Simulation summary

With DFT-r2SCAN, we obtain for Mg2Pt4Al3 (Cmce) an unscreened Drude ħω_p of 4.31 eV, a lowest bare plasma energy over all polarisations of 3.82 eV, a lowest plasmon energy ħω_pl of 17.71 eV, a plasmonic quality factor −ε_1/ε_2 at 633 nm of 0.79, a solar absorptance at zero transmittance of 32 % and a visible light transmission (VLT) through a 10 nm film of 31 %. Calculations on Ca3Au4In4 (Immm) with DFT-r2SCAN yield an unscreened Drude ħω_p of 4.36 eV, a lowest bare plasma energy over all polarisations of 3.79 eV, a lowest plasmon energy ħω_pl of 11.09 eV, a plasmonic quality factor −ε_1/ε_2 at 633 nm of 0.41, a solar absorptance at zero transmittance of 35 % and a visible light transmission (VLT) through a 10 nm film of 32 %. With r2SCAN+rVV10, we obtain for Tl3Au2Br7 (I4/mmm) an unscreened Drude ħω_p of 2.89 eV, a lowest bare plasma energy over all polarisations of 0.17 eV, a lowest plasmon energy ħω_pl of 1.60 eV, an optical transparency window width ΔE above the plasmon of 0.58 eV, a solar absorptance at zero transmittance of 62 % and a visible light transmission (VLT) through a 10 nm film of 86 %. Calculations on NbV2Sn (P4/mmm) with DFT-r2SCAN yield an unscreened Drude ħω_p of 2.67 eV, a lowest bare plasma energy over all polarisations of 2.53 eV, a lowest plasmon energy ħω_pl of 18.36 eV, a solar absorptance at zero transmittance of 44 %, a visible light transmission (VLT) through a 10 nm film of 16 % and an energy width ΔE of the hyperbolic window of 0.00 eV. Calculations on Y2FeCo3 (P6_3/mmc) with DFT-r2SCAN yield an unscreened Drude ħω_p of 3.11 eV, a lowest bare plasma energy over all polarisations of 2.94 eV, a lowest plasmon energy ħω_pl of 14.75 eV, a plasmonic quality factor −ε_1/ε_2 at 633 nm of 0.17, a solar absorptance at zero transmittance of 40 % and a visible light transmission (VLT) through a 10 nm film of 23 %. Calculations on TbPd2Ga (Pnma) with DFT-r2SCAN yield an unscreened Drude ħω_p of 3.50 eV, a lowest bare plasma energy over all polarisations of 2.94 eV, a lowest plasmon energy ħω_pl of 12.68 eV, a plasmonic quality factor −ε_1/ε_2 at 633 nm of 0.11, a solar absorptance at zero transmittance of 43 % and a visible light transmission (VLT) through a 10 nm film of 28 %. Calculations on Sr3Mg2Ga4 (C2/m) with DFT-r2SCAN yield an unscreened Drude ħω_p of 3.18 eV, a lowest bare plasma energy over all polarisations of 2.44 eV, a lowest plasmon energy ħω_pl of 11.16 eV, a solar absorptance at zero transmittance of 44 %, a visible light transmission (VLT) through a 10 nm film of 25 % and an energy width ΔE of the hyperbolic window of 0.00 eV. Calculations on Hf2RhIn (P4/mmm) with DFT-r2SCAN yield an unscreened Drude ħω_p of 3.71 eV, a lowest plasmon energy ħω_pl of 12.12 eV, a solar absorptance at zero transmittance of 46 %, a visible light transmission (VLT) through a 10 nm film of 24 %, an energy width ΔE of the hyperbolic window of 0.00 eV and an absorptive part ε_2 of the interband dielectric function averaged from 800 to 2500 nm of 32. With DFT-r2SCAN, we obtain for Ba3Ga2Pb2 (Immm) an unscreened Drude ħω_p of 2.08 eV, a lowest bare plasma energy over all polarisations of 0.90 eV, a lowest plasmon energy ħω_pl of 9.95 eV, a solar absorptance at zero transmittance of 55 %, a visible light transmission (VLT) through a 10 nm film of 26 % and an energy width ΔE of the hyperbolic window of 0.19 eV. With DFT-r2SCAN, we obtain for Mg2Au2Zn (P4/mbm) an unscreened Drude ħω_p of 7.85 eV, a lowest bare plasma energy over all polarisations of 7.72 eV, a lowest plasmon energy ħω_pl of 8.60 eV, a plasmonic quality factor −ε_1/ε_2 at 633 nm of 2.9, a solar absorptance at zero transmittance of 13 % and a visible light transmission (VLT) through a 10 nm film of 32 %. With DFT-r2SCAN, we obtain for SrGa2Al2 (I4/mmm) an unscreened Drude ħω_p of 4.37 eV, a lowest bare plasma energy over all polarisations of 2.84 eV, a lowest plasmon energy ħω_pl of 13.32 eV, a solar absorptance at zero transmittance of 42 %, a visible light transmission (VLT) through a 10 nm film of 13 % and an energy width ΔE of the hyperbolic window of 0.10 eV. With DFT-r2SCAN, we obtain for TiMoRh6 (P4/mmm) an unscreened Drude ħω_p of 5.53 eV, a lowest plasmon energy ħω_pl of 9.61 eV, a plasmonic quality factor −ε_1/ε_2 at 633 nm of 0.05, a solar absorptance at zero transmittance of 30 %, a visible light transmission (VLT) through a 10 nm film of 6 % and an energy width ΔE of the hyperbolic window of 0.00 eV. Calculations on YMg5Pt2 (Immm) with DFT-r2SCAN yield an unscreened Drude ħω_p of 5.18 eV, a lowest bare plasma energy over all polarisations of 4.83 eV, a lowest plasmon energy ħω_pl of 11.43 eV, a plasmonic quality factor −ε_1/ε_2 at 633 nm of 0.95, a solar absorptance at zero transmittance of 27 % and a visible light transmission (VLT) through a 10 nm film of 32 %. Calculations on Pd3Zn2Si (Cmmm) with DFT-r2SCAN yield an unscreened Drude ħω_p of 6.70 eV, a lowest bare plasma energy over all polarisations of 6.33 eV, a lowest plasmon energy ħω_pl of 17.61 eV, a plasmonic quality factor −ε_1/ε_2 at 633 nm of 1.8, a solar absorptance at zero transmittance of 28 % and a visible light transmission (VLT) through a 10 nm film of 56 %. With DFT-r2SCAN, we obtain for ErCo3Si2 (Imma) an unscreened Drude ħω_p of 2.72 eV, a lowest bare plasma energy over all polarisations of 1.84 eV, a lowest plasmon energy ħω_pl of 19.54 eV, a plasmonic quality factor −ε_1/ε_2 at 633 nm of 0.03, a solar absorptance at zero transmittance of 47 % and a visible light transmission (VLT) through a 10 nm film of 30 %. With DFT-r2SCAN, we obtain for YMnAl2 (Cmcm) an unscreened Drude ħω_p of 3.63 eV, a lowest bare plasma energy over all polarisations of 3.29 eV, a lowest plasmon energy ħω_pl of 14.44 eV, a plasmonic quality factor −ε_1/ε_2 at 633 nm of 0.06, a solar absorptance at zero transmittance of 45 % and a visible light transmission (VLT) through a 10 nm film of 23 %. Calculations on LaAuGa3 (I-4m2) with DFT-r2SCAN yield an unscreened Drude ħω_p of 4.57 eV, a lowest bare plasma energy over all polarisations of 3.83 eV, a lowest plasmon energy ħω_pl of 13.47 eV, a solar absorptance at zero transmittance of 40 %, a visible light transmission (VLT) through a 10 nm film of 16 % and an energy width ΔE of the hyperbolic window of 0.00 eV. With DFT-r2SCAN, we obtain for Y2ZrIr4Ge3 (P-4m2) an unscreened Drude ħω_p of 3.02 eV, a lowest bare plasma energy over all polarisations of 2.40 eV, a lowest plasmon energy ħω_pl of 17.56 eV, a solar absorptance at zero transmittance of 52 %, a visible light transmission (VLT) through a 10 nm film of 29 % and an energy width ΔE of the hyperbolic window of 0.00 eV. Calculations on La4Ag3Au (Pmm2) with DFT-r2SCAN yield an unscreened Drude ħω_p of 3.22 eV, a lowest bare plasma energy over all polarisations of 3.11 eV, a lowest plasmon energy ħω_pl of 11.04 eV, a plasmonic quality factor −ε_1/ε_2 at 633 nm of 0.89, a solar absorptance at zero transmittance of 38 % and a visible light transmission (VLT) through a 10 nm film of 44 %. With DFT-r2SCAN, we obtain for Ca4RhAu (C2/c) an unscreened Drude ħω_p of 2.74 eV, a lowest bare plasma energy over all polarisations of 2.51 eV, a lowest plasmon energy ħω_pl of 9.53 eV, a plasmonic quality factor −ε_1/ε_2 at 633 nm of 0.64, a solar absorptance at zero transmittance of 39 % and a visible light transmission (VLT) through a 10 nm film of 42 %. With DFT-r2SCAN, we obtain for PdPt4 (Immm) an unscreened Drude ħω_p of 7.00 eV, a lowest bare plasma energy over all polarisations of 6.69 eV, a plasmonic quality factor −ε_1/ε_2 at 633 nm of 1.1, a solar absorptance at zero transmittance of 20 %, a visible light transmission (VLT) through a 10 nm film of 18 % and an energy width ΔE of the hyperbolic window of 0.00 eV. Calculations on NbIr8 (I4/mmm) with DFT-r2SCAN yield an unscreened Drude ħω_p of 5.62 eV, a lowest bare plasma energy over all polarisations of 5.30 eV, a lowest plasmon energy ħω_pl of 13.78 eV, a plasmonic quality factor −ε_1/ε_2 at 633 nm of 0.19, a solar absorptance at zero transmittance of 27 % and a visible light transmission (VLT) through a 10 nm film of 10 %. Calculations on Pd8Ga2Sb (C2/m) with DFT-r2SCAN yield an unscreened Drude ħω_p of 5.01 eV, a lowest bare plasma energy over all polarisations of 4.49 eV, a plasmonic quality factor −ε_1/ε_2 at 633 nm of 0.35, a solar absorptance at zero transmittance of 37 %, a visible light transmission (VLT) through a 10 nm film of 30 % and an energy width ΔE of the hyperbolic window of 0.00 eV. With DFT-r2SCAN, we obtain for Nb12Al3Sb (Pmmm) an unscreened Drude ħω_p of 3.01 eV, a lowest bare plasma energy over all polarisations of 2.89 eV, a lowest plasmon energy ħω_pl of 19.14 eV, a solar absorptance at zero transmittance of 38 %, a visible light transmission (VLT) through a 10 nm film of 18 % and an energy width ΔE of the hyperbolic window of 0.00 eV. Calculations on 211 MAX phase Nb2AlC with DFT-r2SCAN yield an unscreened Drude ħω_p of 4.72 eV, a lowest bare plasma energy over all polarisations of 2.41 eV, a lowest plasmon energy ħω_pl of 19.11 eV, a solar absorptance at zero transmittance of 48 %, a visible light transmission (VLT) through a 10 nm film of 31 % and an energy width ΔE of the hyperbolic window of 0.00 eV. Calculations on Y6Mg23Te (Fm-3m) with DFT-r2SCAN yield an unscreened Drude ħω_p of 2.33 eV, a lowest plasmon energy ħω_pl of 11.61 eV, a plasmonic quality factor −ε_1/ε_2 at 633 nm of 0.44, a solar absorptance at zero transmittance of 32 %, a visible light transmission (VLT) through a 10 nm film of 22 % and an absorptive part ε_2 of the interband dielectric function averaged from 800 to 2500 nm of 53. With DFT-r2SCAN, we obtain for NiCu2Zn2 (Cmmm) an unscreened Drude ħω_p of 7.34 eV, a lowest bare plasma energy over all polarisations of 6.89 eV, a lowest plasmon energy ħω_pl of 12.49 eV, a plasmonic quality factor −ε_1/ε_2 at 633 nm of 0.84, a solar absorptance at zero transmittance of 29 % and a visible light transmission (VLT) through a 10 nm film of 33 %. With DFT-r2SCAN, we obtain for HfZrGe2 (Pmc21) an unscreened Drude ħω_p of 2.49 eV, a lowest bare plasma energy over all polarisations of 2.42 eV, a lowest plasmon energy ħω_pl of 18.03 eV, a solar absorptance at zero transmittance of 45 %, a visible light transmission (VLT) through a 10 nm film of 26 % and an energy width ΔE of the hyperbolic window of 0.00 eV. With DFT-r2SCAN, we obtain for ScNbRu2 (P4/mmm) an unscreened Drude ħω_p of 4.00 eV, a lowest bare plasma energy over all polarisations of 3.48 eV, a lowest plasmon energy ħω_pl of 11.57 eV, a solar absorptance at zero transmittance of 44 %, a visible light transmission (VLT) through a 10 nm film of 13 % and an energy width ΔE of the hyperbolic window of 0.00 eV. Calculations on Zr6NiSn2 (P-62m) with DFT-r2SCAN yield an unscreened Drude ħω_p of 3.66 eV, a lowest bare plasma energy over all polarisations of 2.09 eV, a lowest plasmon energy ħω_pl of 16.23 eV, a solar absorptance at zero transmittance of 45 %, a visible light transmission (VLT) through a 10 nm film of 28 % and an energy width ΔE of the hyperbolic window of 0.00 eV. Calculations on LaAu3In4 (P4/mmm) with DFT-r2SCAN yield an unscreened Drude ħω_p of 5.44 eV, a lowest bare plasma energy over all polarisations of 3.83 eV, a lowest plasmon energy ħω_pl of 11.06 eV, a plasmonic quality factor −ε_1/ε_2 at 633 nm of 0.21, a solar absorptance at zero transmittance of 34 % and a visible light transmission (VLT) through a 10 nm film of 20 %. With DFT-r2SCAN, we obtain for Mg4Rh7As6 (Im-3m) an unscreened Drude ħω_p of 2.57 eV, a plasmonic quality factor −ε_1/ε_2 at 633 nm of 0.04, a solar absorptance at zero transmittance of 47 %, a visible light transmission (VLT) through a 10 nm film of 24 % and an absorptive part ε_2 of the interband dielectric function averaged from 800 to 2500 nm of 24.